Calculated properties

ScMn3Ge2 (P63/mmc) by DFT (r2SCAN) → worst-axis resistivity scaling figure of merit ρ0 × λ 19.9 ×10⁻¹⁶ Ω m², transport spin polarization 13 %
Y3NiIn3Ga2 (P-62m) by DFT (r2SCAN) → worst-axis resistivity scaling figure of merit ρ0 × λ 38.0 ×10⁻¹⁶ Ω m²
PaMnFeP2 (I-4m2) by DFT (r2SCAN) → worst-axis resistivity scaling figure of merit ρ0 × λ 44.4 ×10⁻¹⁶ Ω m²
NbPdPt2 (Pmmn) by DFT (r2SCAN) → worst-axis resistivity scaling figure of merit ρ0 × λ 28.0 ×10⁻¹⁶ Ω m²
Zr3Ni2PtZn3 (P-62m) by DFT (r2SCAN) → worst-axis resistivity scaling figure of merit ρ0 × λ 18.1 ×10⁻¹⁶ Ω m²
YCuC (C2/m) by DFT (r2SCAN) → worst-axis resistivity scaling figure of merit ρ0 × λ 24.0 ×10⁻¹⁶ Ω m²
Ti4NbRh3 (P4/mmm) by DFT (r2SCAN) → worst-axis resistivity scaling figure of merit ρ0 × λ 26.8 ×10⁻¹⁶ Ω m²
Ba5Au3 (C2/m) by DFT (r2SCAN) → worst-axis resistivity scaling figure of merit ρ0 × λ 47.8 ×10⁻¹⁶ Ω m²